- low-density amorphous structure of InGaZnO4 at 5.24 grams per cubic centimetre, Ga atom (bonded to 5 O; 2.17 Å from the defect) at an O vacancy (charge 0; the missing O was bonded to 2 In and 1 Ga; nearest metals In at 1.7 Å, In at 1.8 Å, Ga at 2.2 Å, Ga at 2.9 Å and In at 3.4 Å): HSE06 on r2SCAN geometries (remark: such values missed their lab check; a learned potential made the glass) ⁷¹Ga quadrupolar coupling constant C_Q 11.3 MHz